Simulation summary

When the reaction O-AlMe2* + O3 → O-AlMe(OOOMe)* (oxidant's insertion; following O-H* + AlMe3 → O-AlMe2* + CH4; the grafted Al is bonded to one O and one OH of the surface) on α-cristobalite SiO2(101) with 4.9 single silanols per nm² (1.63 nm² cell) is calculated with r²SCAN+rVV10, the d(Al–O) at the TS (bond formed) is 1.86 Å, the d(C–O) at the TS (bond formed) is 2.73 Å, the TS bond length of the Al–C bond that is cleaved is 2.29 Å and the lower bound on ν_imag at the transition state is 91 cm-1.